Calculated properties

We ran HSE12s on a freestanding sheet of VPtSSe<sub>3</sub> [Cm, No. 8] (2L) and found that its total magnetic moment per atom is 0.17 Bohr magnetons per atom.

We ran r²SCAN+rVV10 on CaCo<sub>2</sub>P<sub>2</sub>(100) [I4/mmm, No. 139] (7.6 Å slab) and found that its total magnetic moment per atom is 0.00 Bohr magnetons per atom.

When Pd<sub>4</sub>Mn<sub>5</sub>PtNi<sub>4</sub> [Amm2, No. 38] is calculated with DFT (PBEsol) (remark: not the ground state), the total magnetic moment per atom is 1.63 Bohr magnetons per atom.

When CrSb<sub>3</sub>S<sub>8</sub> [R-3m, No. 166] is calculated with rev-vdW-DF2, the total magnetic moment per atom is 0.14 Bohr magnetons per atom.

When Ir2Co3 [I4/mmm] is calculated with DFT-LDA, the total magnetic moment per atom is 0.86 Bohr magnetons per atom.

When Co<sub>3</sub>Al<sub>4</sub>(11-20) [R3m, No. 160] (4.1 Å slab) is calculated with DFT (r2SCAN), the total magnetic moment per atom is 0.77 Bohr magnetons per atom.

When MnFe<sub>3</sub> [I4/mmm, No. 139] is calculated with DFT (r2SCAN), the total magnetic moment per atom is 2.66 Bohr magnetons per atom.

When FePd<sub>2</sub>Cu(100) [I4/mmm, No. 139] (5.8 Å slab) is calculated with DFT (PBEsol), the total magnetic moment per atom is 0.98 Bohr magnetons per atom.

When AuCu3-type UAl<sub>3</sub> is calculated with LDA (VWN) (remark: not the ground state), the total magnetic moment per atom is 0.52 Bohr magnetons per atom.

When BaIrRhCu(11-20) [R3m, No. 160] (4.3 Å slab) is calculated with DFT (PBEsol), the total magnetic moment per atom is 0.30 Bohr magnetons per atom.

We ran DFT (r2SCAN) on Mn<sub>4</sub>Pd<sub>8</sub>MgInBi<sub>2</sub> [C2/m, No. 12] and found that its total magnetic moment per atom is 1.14 Bohr magnetons per atom.

When RuCoNi<sub>2</sub>(11-20) [P-6m2, No. 187] (3.8 Å slab) is calculated with hybrid DFT (HSE06) (remark: doubtful: the run may have ended in a false, metastable or unconverged electronic or spin state), the total magnetic moment per atom is 1.46 Bohr magnetons per atom.

When the (110) surface of V3Mn2Co [P4/mmm] (8.1 Å film) is calculated with DFT (r2SCAN) (remark: doubtful), the total magnetic moment per atom is 0.26 Bohr magnetons per atom.

When K<sub>2</sub>AgVSe<sub>4</sub>(100) [Fddd, No. 70] (5.9 Å slab) is calculated with DFT (PBEsol), the total magnetic moment per atom is 0.12 Bohr magnetons per atom.

When Co5CuAl6 [Cmmm] is calculated with vdW-DF2, the total magnetic moment per atom is 0.07 Bohr magnetons per atom.

We ran DFT (r2SCAN) on the (11-20) surface of hexagonal CsVCl3 [P63/mmc] (14.4 Å film) (remark: not the ground state) and found that its total magnetic moment per atom is 0.60 Bohr magnetons per atom.